First-principles data

Q: What does r²SCAN+rVV10 give for cobalt-site aluminum (AlCo) in CoPd3Si4 in Pm (1 out of 4)?
A: The substitution energy is 1.7 eV.

Q: What does LDA give for cadmium-site gallium (GaCd) (site 4 of 5) in Cd7HgS7Se in Cm (1 out of 14) (remark: doubtful: it includes the strain energy of another functional's geometry)?
A: The substitution energy is 0.7 eV.

Q: What does PBEsol give for a (100)-oriented V3C surface in Pnma (8.2-Å-thick slab)?
A: The surface energy is 3.7 J/m2.

Q: What does HSE06 give for CsTl3K4S4 in Pm (remark: doubtful: it includes the strain energy of another functional's geometry)?
A: The energy of mixing from CsKS and TlKS in the Pnma structure is 19.50 meV/atom.

Q: What does r²SCAN+D4 give for a neutral gold monovacancy (VAu) (next to 2 Ag, 3 Au and 7 Zn) in Au5Ag2Zn5 in C2/m (supercell size: 36 atoms)?
A: The density of states within about 0.4 eV of the Fermi level is 0.271 states/eV per atom.

Task: estimate the HISS result for a neutral nickel monovacancy (VNi) (site 1 of 2) in PtNi6Ge in P-6m2 (supercell size: 24 atoms).
Answer: density of states within about 0.4 eV of the Fermi level 0.260 states/eV per atom, spin polarisation near the Fermi level -10.34 %, net spin moment of the cell 15.24 μB and largest spin moment on one atom 0.980 μB

Task: estimate the PBEsol result for WNi2 in P6/mmm.
Answer: bulk modulus 281 GPa

Task: estimate the SevenNet-0 (machine-learned potential) result for Mg8Sn2Se5STe4 in Pm.
Answer: volume 24 Å³/atom

Task: estimate the HSE06 result for aluminum-site tin (SnAl) (next to 4 As) in GaAl3P2As2 in P-4m2 (1 out of 12).
Answer: calculated widest gap near the Fermi level 1.785 eV and calculated gap between filled and empty levels 0.000 eV

Q: What does PET-OMat-S (machine-learned potential) give for a neutral germanium monovacancy (VGe) (site 2 of 3) in ZrNi6Ge6 in P-31m (39-site supercell, all Δμ = 0 relative to the elemental phases)?
A: The formation energy is 1.1 eV.

Q: What does optB88-vdW give for a neutral Al-on-Pt antisite in BaPtAl2 in Cmcm (32-atom cell)?
A: The density of states within about 0.4 eV of the Fermi level is 0.509 states/eV per atom.

Task: estimate the r²SCAN+rVV10 result for a neutral C vacancy (site 2 of 3) in Ti6Cr2C3N5 in P1 (32-atom cell, from the pure elements) (remark: doubtful: it includes the strain energy of another functional's geometry).
Answer: formation energy 1.3 eV